Computed values

We ran CHGNet 0.3.0 (machine-learned potential) on rhombohedral VAlO₃ (No. 148) (remark: without LO-TO splitting) and found that its highest Γ-point phonon frequency is 602 1/cm.

When rhombohedral ScZn₃InO₆ (No. 160) is calculated with PET-MAD-S 1.6+D3(BJ) (machine-learned potential) (remark: without LO-TO splitting), the highest Γ-point phonon frequency is 751 1/cm.

We ran HSE06 hybrid DFT on monoclinic MgCu₂SiSeTe₃ (No. 8) (+0.75% biaxial strain in the (001) plane) (remark: without LO-TO splitting) and found that its highest Γ-point phonon frequency is 383 1/cm.

When K3ZnF6 (P-1) is calculated with DFT (PBEsol) (remark: without LO-TO splitting), the highest Γ-point phonon frequency is 439 1/cm.

When cubic Au₇Sn (No. 225) is calculated with DFT (PBEsol) (remark: without LO-TO splitting), the highest Γ-point phonon frequency is 146 1/cm.

We ran PET-OMat-S (machine-learned potential) on orthorhombic LaRuC₂ (No. 38) (remark: without LO-TO splitting) and found that its highest Γ-point phonon frequency is 1249 1/cm.

When Na2LiTaS4 (P-42m) (+2% uniaxial strain along [100]) is calculated with DFT (PBEsol) (remark: without LO-TO splitting), the highest Γ-point phonon frequency is 442 1/cm.

We ran MACE-MPA-0 (machine-learned potential) on hexagonal La₂Zn₂GeSn (No. 187) (remark: without LO-TO splitting) and found that its highest Γ-point phonon frequency is 222 1/cm.

When tetragonal AgAuCu₂Sn₈ (No. 139) is calculated with DFT (PBEsol) (remark: without LO-TO splitting), the highest Γ-point phonon frequency is 151 1/cm.

We ran MACE-MPA-0 (machine-learned potential) on monoclinic CdHg₂BeS₄ (No. 8) (remark: without LO-TO splitting) and found that its highest Γ-point phonon frequency is 485 1/cm.

When TiW5Al2C4 (P3m1) is calculated with PET-OMAD-S (machine-learned potential) (remark: without LO-TO splitting), the highest Γ-point phonon frequency is 704 1/cm.

We ran HSE06 hybrid DFT on orthorhombic BeSiP₂ (No. 33) (remark: without LO-TO splitting) and found that its highest Γ-point phonon frequency is 605 1/cm.

We ran DFT (PBEsol) on tetragonal BaCuSn₃ (No. 107) (+1% biaxial strain in the (100) plane, other dimensions held) (remark: without LO-TO splitting) and found that its highest Γ-point phonon frequency is 169 1/cm.

When rhombohedral TaInO₂ (No. 166) is calculated with DFT (PBEsol) (remark: without LO-TO splitting), the highest Γ-point phonon frequency is 487 1/cm.

When orthorhombic ZrTiGe₂O₈ (No. 71) (at 10 GPa) is calculated with HSE06 hybrid DFT (remark: without LO-TO splitting), the highest Γ-point phonon frequency is 892 1/cm.

When Ba2Sn3O8 (C2/m) (-1.5% biaxial strain in the (001) plane) is calculated with rigid-ion Morse (force field) (remark: without LO-TO splitting), the highest Γ-point phonon frequency is 747 1/cm.